First-principles data

Ba4Sr5B6N12 in P-43m by a fit to the RPA's screening (on r²SCAN's bands) -> screening parameter 1.30 Å⁻¹
lithium yttrium iodide (LiY2I3) in I4/mmm by r²SCAN+rVV10 -> average volume per atom 31.2 Å³ per atom
Ba2SrMgTa2O9 in P-3m1 by r²SCAN+U, scaled to measurement -> r²SCAN+U emission energy E_em of Mn²⁺ 1.68 eV
FeB-type lanthanum monosilicide in Pnma by r²SCAN+rVV10 -> maximum local magnetic moment 0.08 μ_B, μ_0M 0.00 T, spin polarization ratio at the Fermi energy (absolute value) 0.00 %, lowest energy among non-FM spin configurations, referenced to FM -7 meV per magnetic atom